DFT results

Compound	Space group	Case	Theory	Remark	Result
NbTa₂Ge₆(001) slab	C222	13.6 Å thick film	r2SCAN meta-GGA	-	density of states within about 0.2 eV of the Fermi energy 0.616 states/eV per atom
InHg₃	Pmmn	-	GGA-PBE	doubtful	density of states within about 0.2 eV of the Fermi energy 0.371 states/eV per atom
BiInNi₂	Pmn2₁	-	PW91	-	density of states within about 0.2 eV of the Fermi energy 0.591 states/eV per atom
tin(0001) slab	P6₃/mmc	23.0 Å slab, dangling bonds saturated with H	GGA-PBE	doubtful	density of states within about 0.2 eV of the Fermi energy 0.028 states/eV per atom
TaW(100) slab	Cmmm	12.8 Å thick film	GGA-PBE	-	density of states within about 0.2 eV of the Fermi energy 0.983 states/eV per atom
TiIrSi2	-	(010) film, about 9 Å thick (on the ordered crystal's own axes), with Al for the outermost Si	GGA-PBE	-	density of states within about 0.2 eV of the Fermi energy 0.786 states/eV per atom
nickel disilicide	-	film with its surfaces parallel to the (111) planes, slab thickness of about 9 Å	BLYP	-	density of states within about 0.2 eV of the Fermi energy 0.369 states/eV per atom
tetragonal tin monophosphide(110) slab	-	8.1 Å thick film	PBEsol+D3	doubtful	density of states within about 0.2 eV of the Fermi energy 0.557 states/eV per atom
CsCl-type iron rhodium(110) slab	-	8.4 Å thick film	PW91	-	density of states within about 0.2 eV of the Fermi energy 0.867 states/eV per atom; spin polarization near EF -56.92 %; largest local magnetic moment (spin contribution) 3.219 μB
ordered Hf₀.₅Ti₀.₅Si₂(110) slab	F222	8.5 Å thick film	GGA-PBEsol	-	density of states within about 0.2 eV of the Fermi energy 0.596 states/eV per atom
Nb₂CN(112̄0) slab	P3m1	4.9 Å thick film	GGA-PBE	-	density of states within about 0.2 eV of the Fermi energy 0.372 states/eV per atom
NbTa₂N₃(101̄0) slab	P6̄2m	9.0 Å thick film	GGA-PBEsol	-	density of states within about 0.2 eV of the Fermi energy 0.506 states/eV per atom
MoWC(112̄0) slab	P3m1	4.6 Å thick film	GGA-PBEsol	-	density of states within about 0.2 eV of the Fermi energy 0.909 states/eV per atom
TiAu4	I4/m	(110) surface, 4.5 Å film	DFT-LDA	-	density of states within about 0.2 eV of the Fermi energy 0.776 states/eV per atom
ordered Ga₀.₂₅Al₀.₇₅	-	film with its surfaces parallel to the (100) planes, ≈13-Å-thick layer, film plane {211} in the underlying cubic frame, outermost Ga exchanged for Si	GGA-PBEsol	doubtful: the k-mesh, or the interpolation on it, may be too coarse	density of states within about 0.2 eV of the Fermi energy 0.381 states/eV per atom
NiCoRuSi₆(100) slab	Imm2	3.8 Å thick film	r2SCAN meta-GGA	-	density of states within about 0.2 eV of the Fermi energy 0.461 states/eV per atom
MoZrCN	P3m1	-	AM05	-	density of states within about 0.2 eV of the Fermi energy 0.374 states/eV per atom; mean magnitude of the group velocity on the Fermi surface 3.815 10⁵ m/s
CrW₄(0001) slab	R3̄m	13.5 Å thick film	r²SCAN+rVV10	-	density of states within about 0.2 eV of the Fermi energy 0.670 states/eV per atom
α-tantalum	-	-	r2SCAN meta-GGA	-	density of states within about 0.2 eV of the Fermi energy 1.224 states/eV per atom; mean magnitude of the group velocity on the Fermi surface 6.363 10⁵ m/s
GaAuS₂	R3m	free-standing 2D crystal, 4 ML	PBE+D3(BJ)	-	density of states within about 0.2 eV of the Fermi energy 0.239 states/eV per atom
Ta₃GeSi₅(001) slab	C2	13.3 Å thick film	GGA-PBE	-	density of states within about 0.2 eV of the Fermi energy 0.631 states/eV per atom
cubic GaV₄S₈(001) slab	-	9.6 Å thick film	GGA-PBEsol	-	density of states within about 0.2 eV of the Fermi energy 0.540 states/eV per atom; spin polarization near EF 4.77 %; largest local magnetic moment (spin contribution) 0.961 μB
Si₂GeC(010) slab	Cm	5.2 Å thick film	optB88-vdW	-	density of states within about 0.2 eV of the Fermi energy 0.195 states/eV per atom
FeCo	-	film with its surfaces parallel to the (110) planes, thickness of about 10 Å, with substitution of the outermost Fe by Al	GGA-PBEsol	-	density of states within about 0.2 eV of the Fermi energy 0.579 states/eV per atom; spin polarization near EF -27.51 %; largest local magnetic moment (spin contribution) 2.733 μB